First-principles data

## Ru(0001) surface with a 1/4 ML p(2×2) oxygen adlayer in hcp hollow sites, surface Ru atom (bonded to H and 9 Ru, and to Si of the adsorbate; 1.2 Å below the adsorbate-free surface's top heavy atom) beside reacted SiH4 (split into SiH2 (on Ru) and 2 × H (on Ru)), adsorbed at a surface density of 0.99 × 10¹⁴ per cm²
r2SCAN ΔSCF on r2SCAN+rVV10 geometries results
remark: its lab check passed, but had no case like this; other products may be lower
EB(Ru 3d5/2) (EF = 0, calibrated to one experimental line): 279.71 eV
Ru 3d5/2 binding energy shift relative to the substrate peak: -0.29 eV
Ru 3d5/2 core-level shift excluding final-state screening, relative to the same line of the substrate: -0.38 eV
final-state relaxation term in BE(Ru 3d5/2) − BE(substrate Ru 3d5/2): 0.09 eV

## bare RuAl(110) surface, surface Ru atom (bonded to H, 6 Al and 4 Ru; 0.1 Å above the adsorbate-free surface's top heavy atom) beside reacted MeSH (split into CH3S (on Ru) and H (on Ru)), adsorbed at a surface density of 1.00 × 10¹⁴ per cm²
RPBE ΔSCF on r2SCAN+rVV10 geometries results
remark: its lab check passed, but had no case like this; its calibration, in a metal, may not carry over; other products may be lower
EB(Ru 3d5/2) (EF = 0, calibrated to one experimental line): 278.65 eV